formula & symmetry & theory & remark & result \\
\hline
tetragonal Cs$_{3}$Sr$_{2}$Al$_{10}$Ge$_{2}$ & I4/mmm, #139 & r²SCAN+rVV10 & - & volume 31.3 Å³ per atom \\
cubic Si$_{11}$N$_{12}$ & I$\bar{4}$3m, #217 & a learned potential, on a structure that the potential relaxed and DFT didn't & - & volume by a learned potential, on a structure that it relaxed and DFT didn't 11.45 Å³ per atom; formation energy by a learned potential, on a structure that it relaxed and DFT didn't -1.074 eV per atom; energy above rivals by a learned potential, on a structure that it relaxed and DFT didn't 68 meV per atom \\
Cu$_{2}$O (dopant: Na, doping density: 10^16/cm³, growth: 640 °C at anion share 0.8) & - & HSE06 defect energies in mass-action equilibrium & an upper limit & log10 of the compensating charge per cm³ 12 \\
tetragonal Nd$_{2}$O$_{2}$Se (105) & I4/mmm, #139 & r²SCAN & - & surface energy 0.89 J/m² \\